Simulation summary

| crystal | symmetry | theory | result |
|---|---|---|---|
| TlSr2CoO5 | Cmc21 | r²SCAN+U | electrons per atom (filled shells, O 2p) 5.1; band centre from the valence band top (filled shells, O 2p) -1.86 eV |
| Ti3Ir2Zn3 | P-62m | DFT-r2SCAN | electrons per atom (filled shells, Ti 3d) 3.0; band centre from the Fermi level (filled shells, Ti 3d) -2.25 eV; electrons per atom (filled shells, Ir 5d) 8.0; band centre from the Fermi level (filled shells, Ir 5d) -3.58 eV; electrons per atom (filled shells, Zn 3d) 10; band centre from the Fermi level (filled shells, Zn 3d) -7.32 eV |
| LaYRu2Si4 | Pm | DFT-r2SCAN | electrons per atom (filled shells, La 5d) 2.3; band centre from the Fermi level (filled shells, La 5d) -2.69 eV; electrons per atom (filled shells, La 4f) 0.2; band centre from the Fermi level (filled shells, La 4f) -1.90 eV; electrons per atom (filled shells, Y 4d) 2.1; band centre from the Fermi level (filled shells, Y 4d) -2.56 eV |
| Cu3CoS4 | P-43m | DFT-r2SCAN | electrons per atom (filled shells, Cu 3d) 9.5; band centre from the Fermi level (filled shells, Cu 3d) -2.82 eV; electrons per atom (filled shells, Co 3d) 7.5; band centre from the Fermi level (filled shells, Co 3d) -3.47 eV; electrons per atom (filled shells, S 3p) 4.7; band centre from the Fermi level (filled shells, S 3p) -3.65 eV |
| PdH2S4O14 | P2_1/c | r²SCAN+rVV10 | electrons per atom (filled shells, Pd 4d) 8.4; band centre from the valence band top (filled shells, Pd 4d) -1.91 eV; electrons per atom (filled shells, H 1s) 0.3; band centre from the valence band top (filled shells, H 1s) -9.57 eV; electrons per atom (filled shells, S 3p) 1.2; band centre from the valence band top (filled shells, S 3p) -7.01 eV |
| Mg8Bi | I4/mmm | DFT-r2SCAN | electrons per atom (filled shells, Bi 6s) 2.0; band centre from the Fermi level (filled shells, Bi 6s) -11.55 eV; electrons per atom (filled shells, Bi 6p) 4.6; band centre from the Fermi level (filled shells, Bi 6p) -3.34 eV |
| ordered Sc3In1.5Ga0.5 | P2_1/m | DFT-r2SCAN | electrons per atom (filled shells, Sc 3d) 1.9; band centre from the Fermi level (filled shells, Sc 3d) -1.32 eV; electrons per atom (filled shells, In 5s) 1.2; band centre from the Fermi level (filled shells, In 5s) -5.92 eV; electrons per atom (filled shells, In 5p) 2.6; band centre from the Fermi level (filled shells, In 5p) -2.23 eV |
| LaRu2GeC | Cmcm | DFT-r2SCAN | electrons per atom (filled shells, La 5d) 2.1; electrons per atom (filled shells, La 4f) 0.2; band centre from the Fermi level (filled shells, La 4f) -2.07 eV; electrons per atom (filled shells, Ru 4d) 7.2; band centre from the Fermi level (filled shells, Ru 4d) -2.63 eV; electrons per atom (filled shells, Ge 4s) 1.3 |